{"compound": "Si: silicon with 1 Au, 2 C and 2 H added, and 2 Si removed, structure a42ed1", "method": "PBEsol", "energy from the start [eV]": -2.15}
{"compound": "HfO2: monoclinic HfO2 with 2 Al added, and 2 Hf and 1 O removed, structure 68575a", "method": "PBEsol", "energy from the start [eV]": -0.79}